Simulation summary

formula  space group  functional  result
Sc4As3S  Cmmm  r2SCAN  phonon-limited resistivity at 300 K along the best direction 16.15 μΩ cm
GaZr3N2  P63/mmc  PBEsol  phonon-limited resistivity at 300 K along the best direction 62.12 μΩ cm; ratio of the highest to the lowest resistivity by direction 1.18; phonon-limited resistivity at 77 K by Ziman's formula 7.26 μΩ cm; rise of the phonon-limited resistivity with temperature at 300 K 0.419 % per K; Drude lifetime of the electrons at 300 K 8.2 fs; plasma energy in PBEsol 2.93 eV
NdTh2As3  Immm  r2SCAN  phonon-limited resistivity at 300 K along the best direction 15.99 μΩ cm
Sc3Se2S2  C2/m  PBEsol  phonon-limited resistivity at 300 K along the best direction 23.34 μΩ cm; ratio of the highest to the lowest resistivity by direction 1.65; phonon-limited resistivity at 77 K by Ziman's formula 3.32 μΩ cm; rise of the phonon-limited resistivity with temperature at 300 K 0.384 % per K; Drude lifetime of the electrons at 300 K 14.9 fs; plasma energy in PBEsol 3.38 eV
Ba4Ga3Si  Pmm2  r2SCAN  phonon-limited resistivity at 300 K along the best direction 153.71 μΩ cm
ε-Ti2N  P42/mnm  PBEsol  phonon-limited resistivity at 300 K along the best direction 11.84 μΩ cm; ratio of the highest to the lowest resistivity by direction 2.64; phonon-limited resistivity at 77 K by Ziman's formula 1.31 μΩ cm; rise of the phonon-limited resistivity with temperature at 300 K 0.450 % per K; Drude lifetime of the electrons at 300 K 15.7 fs; plasma energy in PBEsol 3.92 eV
La4P3Se  Cmmm  r2SCAN  phonon-limited resistivity at 300 K along the best direction 22.27 μΩ cm
Ti2Mo2C3  C2/m  r2SCAN  phonon-limited resistivity at 300 K along the best direction 17.70 μΩ cm